First-principles data

crystal  space group  case  functional  remark  γ_surf [J/m^2]  observed
Na2Te  Fm-3m  (110) surface, 15.5 Å film  PBE  -  0.27  -
(110) vacancy-ordered double perovskite Cs2PtBr6 surface  -  7.5 Å slab  PBEsol  -  0.10  -
(100) ordered SrZr0.5Ti0.5O3 surface  I4/m, no. 87  5.6 Å slab  PBE  doubtful: it includes the strain energy of another functional's geometry  0.89  -
(110) ordered Sc0.5Al0.5N surface  P4/mmm, no. 123  6.4 Å slab  PET-MAD-S 1.6+D3(BJ) (machine-learned potential)  -  1.61  -
(10-10) TiS surface  P6_3/mmc, no. 194  13.8 Å slab  PBE  doubtful: it includes the strain energy of another functional's geometry  1.09  -
(11-20) ordered K0.5Na0.5I surface  R-3m, no. 166  9.4 Å slab  PET-MAD-S 1.6 (machine-learned potential)  -  0.21  -
zinc-blende GaP  F-43m  (110) surface, 5.8 Å film  PBE  -  0.79  surface energy = 1.9 J/m² (zinc-blende, (110) face)
(001) PtPdTe4 surface  P2_1/c, no. 14  10.0 Å slab  PET-MAD-S 1.6 (machine-learned potential)  -  0.17  -
NiCu2  Fm-3m  (111) surface, 15.9 Å film  MEAM (force field)  -  0.94  -
(110) tetragonal GeS2 surface  I-42d, no. 122  7.9 Å slab  PBEsol+D3(BJ)  doubtful: it includes the strain energy of another functional's geometry  0.79  -
(100) CdSb surface  Pbca, no. 61  12.8 Å slab  PBEsol+D3(BJ)  doubtful: it includes the strain energy of another functional's geometry  0.70  -
(001) NiS surface  Fm-3m, no. 225  9.3 Å slab  PBEsol  -  0.55  -